DFT results

bilayer of MoSSe (Se-Mo-S from the bottom) on WSe2 with its upper layer shifted 5/12 of the cell's long diagonal from AbA AcA stacking, sites lettered from the bottom, anions in capitals, strained to a common lattice, AbA BaB is at 1/3; r2SCAN+rVV10 (remark: not checked against measurements); energy measured from that of the AbA BaB registry: 10.50 meV per unit cell; d_int (distance between the layers' facing atomic planes): 3.339 Å; out-of-plane potential difference (top minus bottom, in vacuum): -759.7 mV
bilayer of WSSe (Se-W-S from the bottom) on WSe2 with its upper layer shifted 1/6 of the cell's long diagonal from AbA AcA stacking, sites lettered from the bottom, anions in capitals, strained to a common lattice, AbA BaB is at 1/3; r2SCAN+rVV10 (remark: not checked against measurements); energy measured from that of the AbA BaB registry: 45.02 meV per unit cell; d_int (distance between the layers' facing atomic planes): 3.620 Å; out-of-plane potential difference (top minus bottom, in vacuum): -700.7 mV
a bilayer of WSSe (Se-W-S from the bottom) on MoSSe (Se-Mo-S from the bottom) with its upper layer shifted 1/6 of the cell's long diagonal from AbA AcA stacking, sites lettered from the bottom, anions in capitals, strained to a common lattice, AbA BaB is at 1/3; r2SCAN+rVV10 (remark: not checked against measurements); energy measured from that of the AbA BaB registry: 44.94 meV per unit cell; d_int (distance between the layers' facing atomic planes): 3.518 Å; out-of-plane potential difference (top minus bottom, in vacuum): -1373.0 mV
bilayer of H-MoSTe (S-Mo-Te from the bottom) on WSe2 with its upper layer shifted 5/6 of the cell's long diagonal from AbA AcA stacking, sites lettered from the bottom, anions in capitals, strained to a common lattice, AbA BaB is at 1/3; r2SCAN+rVV10 (remark: not checked against measurements); energy measured from that of the AbA BaB registry: 49.56 meV per unit cell; d_int (distance between the layers' facing atomic planes): 3.502 Å; out-of-plane potential difference (top minus bottom, in vacuum): 1427.0 mV
antiparallel bilayer of MoSe2 with its upper layer shifted 5/6 of the cell's long diagonal from AbA AcA stacking, sites lettered from the bottom, anions in capitals, AbA BaB is at 1/3; r2SCAN+rVV10 (remark: not checked against measurements); energy measured from that of the AbA BaB registry: 50.64 meV per unit cell; d_int (distance between the layers' facing atomic planes): 3.617 Å
antiparallel bilayer of H-MoTe2 in AbA CbC stacking, stacking order: bottom → top, anions: uppercase; RPA@PBEsol on r2SCAN+rVV10 geometries (remark: not checked against measurements; sensitive to the layer spacing, which this method didn't relax); energy measured from that of the AbA BaB registry: 37.28 meV per unit cell
antiparallel bilayer of MoS2 in AbA CbC stacking, stacking order: bottom → top, anions: uppercase; HSE06-D3(BJ) on r2SCAN+rVV10 geometries (remark: not checked against measurements; sensitive to the layer spacing, which this method didn't relax); energy measured from that of the AbA BaB registry: 17.79 meV per unit cell
bilayer H-MoSTe (top, Te-Mo-S upward)/MoSe2 (bottom) with stacking order AbA CbC, stacking sequence read from the bottom up, capital letters denote anions, lattice-matched by strain; DFT (LDA) (remark: not checked against measurements); energy measured from that of the AbA BaB registry: 52.61 meV per unit cell; d_int (distance between the layers' facing atomic planes): 3.477 Å; out-of-plane potential difference (top minus bottom, in vacuum): -1236.6 mV; interlayer shear mode of rigid layers: 7.7 cm^-1; layer-breathing phonon frequency with the layers treated as rigid: 24.4 cm^-1